## non-crystalline In16.6Sn11.2Si6.1Ge2.2O63.9
r2SCAN+rVV10 results
remark: a learned potential made the glass
mass density: 5.851 g/cm3
Young's modulus (Y): 99.6 GPa
mean number of nearest neighbours around a cation: 5.37
bond length (mean): 2.040 Å
per-atom formation energy: -1.97 eV/atom

## non-crystalline B18.5P9.1Si7.3O65.1
r2SCAN+rVV10 results
remark: a learned potential made the glass
mass density: 2.239 g/cm3
Young's modulus (Y): 47.6 GPa
mean number of nearest neighbours around a cation: 3.59
bond length (mean): 1.481 Å
per-atom formation energy: -2.53 eV/atom

## non-crystalline Al14.9Si13.6B11.6O45.5N14.4
r2SCAN+rVV10 results
remark: a learned potential made the glass
mass density: 2.600 g/cm3
Young's modulus (Y): 116 GPa
mean number of nearest neighbours around a cation: 3.83
bond length (mean): 1.671 Å
per-atom formation energy: -2.43 eV/atom

## non-crystalline Hf20.7Zr3.7Te9O66.7
r2SCAN+rVV10 results
remark: a learned potential made the glass
mass density: 7.688 g/cm3
Young's modulus (Y): 105 GPa
mean number of nearest neighbours around a cation: 5.86
bond length (mean): 2.092 Å
per-atom formation energy: -3.00 eV/atom

## non-crystalline La20.2Zr9.2Y8.8O61.8
r2SCAN+rVV10 results
remark: a learned potential made the glass
mass density: 5.949 g/cm3
Young's modulus (Y): 104 GPa
mean number of nearest neighbours around a cation: 6.53
bond length (mean): 2.358 Å
per-atom formation energy: -3.73 eV/atom

## non-crystalline germanium-selenium-sulfur (7 at.% Ge, 43 at.% Se and 50 at.% S)
r2SCAN+rVV10 results
remark: a learned potential made the glass
mass density: 3.109 g/cm3
Young's modulus (Y): 10.2 GPa
mean coordination number ⟨r⟩: 2.14
bond length (mean): 2.228 Å
per-atom formation energy: 0.0319 eV/atom

## non-crystalline arsenic-tellurium (17 at.% As and 83 at.% Te)
r2SCAN+rVV10 results
remark: a learned potential made the glass
mass density: 5.570 g/cm3
Young's modulus (Y): 18.5 GPa
mean coordination number ⟨r⟩: 2.38
bond length (mean): 2.767 Å
per-atom formation energy: 0.124 eV/atom

## non-crystalline germanium-arsenic-sulfur (27 at.% Ge, 34 at.% As and 39 at.% S)
r2SCAN+rVV10 results
remark: a learned potential made the glass
mass density: 3.748 g/cm3
Young's modulus (Y): 27.1 GPa
mean coordination number ⟨r⟩: 2.86
bond length (mean): 2.358 Å
per-atom formation energy: -0.101 eV/atom

## amorphous tungsten-calcium-zirconium (39 at.% W, 31 at.% Ca and 30 at.% Zr)
r²SCAN results
remark: a learned potential made the glass
mass density: 7.199 g/cm3
mean coordination number ⟨r⟩: 12.2
bond length (mean): 3.261 Å
per-atom formation energy: 0.370 eV/atom

## non-crystalline Hf21.2La12.1Sc8.3O29.2N29.2
r2SCAN+rVV10 results
remark: a learned potential made the glass
mass density: 7.700 g/cm3
Young's modulus (Y): 122 GPa
mean number of nearest neighbours around a cation: 5.79
bond length (mean): 2.261 Å
per-atom formation energy: -2.70 eV/atom

## non-crystalline Ti7.2Zr5.2Ta3.6Te16.7O67.3
r2SCAN+rVV10 results
remark: a learned potential made the glass
mass density: 5.412 g/cm3
Young's modulus (Y): 70.4 GPa
mean number of nearest neighbours around a cation: 4.97
bond length (mean): 1.989 Å
per-atom formation energy: -2.21 eV/atom

## non-crystalline Zr11.8Hf8.6Nb7.6Al4.9O67.1
r2SCAN+rVV10 results
remark: a learned potential made the glass
mass density: 6.092 g/cm3
Young's modulus (Y): 131 GPa
mean number of nearest neighbours around a cation: 6.11
bond length (mean): 2.060 Å
per-atom formation energy: -3.41 eV/atom

## non-crystalline germanium-tellurium-sulfur (29 at.% Ge, 47 at.% Te and 24 at.% S)
r2SCAN+rVV10 results
remark: a learned potential made the glass
mass density: 4.612 g/cm3
Young's modulus (Y): 20.6 GPa
mean coordination number ⟨r⟩: 2.62
bond length (mean): 2.515 Å
per-atom formation energy: -0.0551 eV/atom

## non-crystalline Ti19.6Nb5.2Ta1.6Te5.8O67.8
r2SCAN+rVV10 results
remark: a learned potential made the glass
mass density: 4.602 g/cm3
Young's modulus (Y): 95.3 GPa
mean number of nearest neighbours around a cation: 5.36
bond length (mean): 1.944 Å
per-atom formation energy: -2.82 eV/atom

## non-crystalline Sn19.8In13.6Zn3.3O63.3
r2SCAN+rVV10 results
remark: a learned potential made the glass
mass density: 6.621 g/cm3
Young's modulus (Y): 115 GPa
mean number of nearest neighbours around a cation: 5.64
bond length (mean): 2.098 Å
per-atom formation energy: -1.75 eV/atom

## non-crystalline arsenic-selenium-sulfur (8 at.% As, 87 at.% Se and 5 at.% S)
r2SCAN+rVV10 results
remark: a learned potential made the glass
mass density: 4.128 g/cm3
Young's modulus (Y): 11.5 GPa
mean coordination number ⟨r⟩: 2.08
bond length (mean): 2.358 Å
per-atom formation energy: 0.0691 eV/atom